LAK on r2SCAN geometries predicts that an O atom (bonded to 2 In and 1 Zn; 3.08 Å from the defect) at an O vacancy holding one H (charge -1; as H on metal; the missing O was bonded to 2 In and 1 Ga; nearest metals In at 1.4 Å, In at 2.1 Å, Ga at 2.7 Å, Ga at 3.2 Å and Zn at 3.2 Å) in underdense amorphous InGaZnO4 of density 5.53 g/cm³ (remark: such values missed their lab check; a learned potential made the glass; it may ionize in a larger cell; metals trap two of the electrons, and in HSE06 such forms are almost never as stable as charge +1) has a C_Q(¹⁷O) of 4.55 MHz.